6H-perovskite NaBa₃Ru₂O₉ was studied in vdW-DF2 (remark: not the ground state), where its calculated gap between filled and empty levels equals 0.000 eV.
Within GGA-PBEsol, a Ge-on-O substitution (Ge_O) (site 2 of 2) in ramsdellite TiO₂ in Pnma (1-in-16 replacement) is found to have a net spin moment of the cell of 2 μB and a largest spin moment on one atom of 0.251 μB.
The (110) surface of BeSiSb2 in I-42d (8.2 Å film) was studied in GGA-PBEsol, where its surface energy equals 0.85 J/m².
BaCa₄Mg in P4/mmm was studied in r2SCAN-L, where its density of states within about 0.4 eV of the Fermi level equals 1.190 states/eV per atom.
A Sb-on-Au substitution (Sb_Au) in Pd₂AuSe₃ in P3̄m1 (1-in-6 replacement) was studied in HISS, where its density of states within about 0.4 eV of the Fermi level equals 0.123 states/eV per atom.
a (1 1 0)-oriented CaSc₄Ni₅ surface in P4/mmm (slab thickness = 6.7 Å) was studied in DFT-LDA, where its calculated band gap equals 0.00 eV.
Within r2SCAN+D3(BJ)-ATM, a Ti-on-Ga substitution (Ti_Ga) in hexagonal GaN (1-in-24 replacement) (remark: doubtful: the run may have ended in a false, metastable or unconverged electronic or spin state) is found to have a substitution energy of -0.41 eV.
Within mBEEF, a neutral missing In atom (V_In) in In₂SbBi in I4̄2d (32 atoms per supercell, pure elements as reference) (remark: doubtful: it includes the strain energy of another functional's geometry) is found to have a formation energy of 2.21 eV.
Within r2SCAN+rVV10, VHf₂SeS₅ in Cm is found to have a density of 5.559 g/cm³, a mean distance to the nearest neighbour of 2.447 Å, a lattice constant a of 6.150 Å, a lattice constant b of 10.67 Å, a lattice constant c of 5.893 Å and a β of the conventional cell of 91.00 °.
CuAg₃Bi₂O₆ in Pc was studied in AM05 (remark: doubtful: it includes the strain energy of another functional's geometry), where its formation energy equals -0.54 eV per atom.
Within r2SCAN+SOC, a neutral missing Se atom (V_Se) in ZrPtSe₂Te₂ in P3̄m1 (24 atoms per supercell, pure elements as reference) (remark: doubtful: it includes the strain energy of another functional's geometry) is found to have a formation energy of 3.69 eV.
a (1 0 0)-oriented MgHg₄Se₅ surface in I4̄m2 (slab thickness = 6.5 Å) was studied in HSE, where its electron affinity equals 4.32 eV.
Within PET-MAD-S 1.6 (machine-learned potential), ScInGaAlN₄ in Pm is found to have a formation energy of -0.99 eV per atom.
Within r²SCAN, a neutral missing Hf atom (V_Hf) in HfTiN₂ in P6₃/mmc (32-atom supercell) is found to have a mean outward shift of the defect site's first shell of neighbours of 0.097 Å and a largest shift of a host atom of 0.097 Å.
Ca₃Zn₂Si₄ in C2/m was studied in GGA-PBEsol, where its elastic Debye temperature equals 447.2 K.
Bi substituting for Cd in MgCdSeTe in R3m (1 in 16) was studied in TM (remark: doubtful: the moment doesn't fit the electron count, so bands are partly filled on this k-mesh), where its calculated widest gap near the Fermi level equals 1.229 eV and its calculated gap between filled and empty levels equals 0.000 eV.